DFT results

cubic K4HgNp3O12 in #229 / r²SCAN / size of the spin moment per neptunium atom with spin-orbit interaction included 0.89 μB
TaVPd14 in P4/mmm / r²SCAN / size of the spin moment per vanadium atom with spin-orbit interaction included 1.40 μB
Mg2NiWO6 in P21/c / r2SCAN+U / size of the spin moment per nickel atom with spin-orbit interaction included 1.68 μB
rhombohedral FrRu2O8 in #166 / r²SCAN / size of the spin moment per ruthenium atom with spin-orbit interaction included 0.20 μB / net spin magnetisation including spin-orbit coupling 1.00 μB per formula unit
cubic NbFeSn in #216 / r²SCAN / size of the spin moment per niobium atom with spin-orbit interaction included 0.55 μB / size of the spin moment per iron atom with spin-orbit interaction included 1.79 μB / net spin magnetisation including spin-orbit coupling 1.00 μB per formula unit
monoclinic CsMn2GeI8 in #12 / r2SCAN+U+rVV10 / size of the spin moment per manganese atom with spin-orbit interaction included 4.46 μB / net spin magnetisation including spin-orbit coupling 9.09 μB per formula unit
monoclinic Rb2LiCrI6 in #12 / r2SCAN+U+rVV10 / size of the spin moment per chromium atom with spin-orbit interaction included 3.22 μB
Cs3Rb2PuF9 in P-3m1 / r²SCAN / size of the spin moment per plutonium atom with spin-orbit interaction included 3.34 μB / net spin magnetisation including spin-orbit coupling 3.84 μB per formula unit
monoclinic Ba3CuSb2O9 in #12 / r2SCAN+U / size of the spin moment per copper atom with spin-orbit interaction included 0.75 μB
monoclinic KPbTiCl6 in #9 / r2SCAN+U+rVV10 / size of the spin moment per titanium atom with spin-orbit interaction included 0.82 μB / net spin magnetisation including spin-orbit coupling 1.00 μB per formula unit
BiCrO3 in P21/c / r2SCAN+U / size of the spin moment per chromium atom with spin-orbit interaction included 2.36 μB
cubic Ba2CoTeO6 in #225 / r2SCAN+U / size of the spin moment per cobalt atom with spin-orbit interaction included 2.63 μB
orthorhombic NiPt3Ga in #63 / r²SCAN / size of the spin moment per nickel atom with spin-orbit interaction included 0.81 μB / net spin magnetisation including spin-orbit coupling 1.06 μB per formula unit
trigonal PaP2O6F2 in #164 / r2SCAN+rVV10 / size of the spin moment per protactinium atom with spin-orbit interaction included 0.75 μB / net spin magnetisation including spin-orbit coupling 0.93 μB per formula unit
orthorhombic Ba2ScBi2 in #72 / r2SCAN+rVV10 / size of the spin moment per scandium atom with spin-orbit interaction included 0.51 μB
double perovskite Ba2YbTaO6 / r²SCAN / size of the spin moment per ytterbium atom with spin-orbit interaction included 0.86 μB / net spin magnetisation including spin-orbit coupling 0.91 μB per formula unit